First-principles data

compound	space group	method	result	experiment
ZnIn2SnN4	Pmn21	DFT (r2SCAN)	ρ_calc 6.71 g/cm³; signed distance to the hull of all other phases (positive above) 6 meV per atom; energy of cohesion 3.66 eV per atom	-
Ho2RuPt	Fm-3m	DFT (r2SCAN)	ρ_calc 13.22 g/cm³; signed distance to the hull of all other phases (positive above) 49 meV per atom; electronic density of states at the Fermi level N(E_F) 0.39 per eV per atom	-
PbY2HfTa2O12	P2/c	DFT (r2SCAN)	ρ_calc 8.13 g/cm³; signed distance to the hull of all other phases (positive above) 19 meV per atom; energy of cohesion 6.90 eV per atom	-
Hf3InB4	P-6m2	DFT (r2SCAN)	ρ_calc 11.18 g/cm³; signed distance to the hull of all other phases (positive above) 11 meV per atom; energy of cohesion 6.66 eV per atom; electronic density of states at the Fermi level N(E_F) 0.24 per eV per atom	-
Hf3Ta2C4	P-3m1	DFT (r2SCAN)	ρ_calc 13.49 g/cm³; signed distance to the hull of all other phases (positive above) 5 meV per atom; energy of cohesion 8.22 eV per atom; electronic density of states at the Fermi level N(E_F) 0.20 per eV per atom	-
Zr2Si	I4/mcm	DFT (r2SCAN)	ρ_calc 6.01 g/cm³; signed distance to the hull of all other phases (positive above) -46 meV per atom; energy of cohesion 6.18 eV per atom; electronic density of states at the Fermi level N(E_F) 0.44 per eV per atom	density 5.99 g/cm³
Tl3Sr2YO8	P21/m	DFT (r2SCAN)	ρ_calc 8.06 g/cm³; signed distance to the hull of all other phases (positive above) 11 meV per atom; energy of cohesion 4.63 eV per atom	-
ErRuIr	Imma	DFT (r2SCAN)	ρ_calc 14.66 g/cm³; electronic density of states at the Fermi level N(E_F) 0.822 per eV per atom	-